Task: estimate the r²SCAN+rVV10 result for Br₆K₂Os (space group C2/m).
Answer: mean Bader charge on potassium atoms 0.87 e, mean Bader charge on osmium atoms 1.13 e and mean Bader charge on bromine atoms -0.48 e

Q: What does r2SCAN meta-GGA give for Co₃Ti₂Y (space group P4/mmm)?
A: The incompressibility is 125 GPa.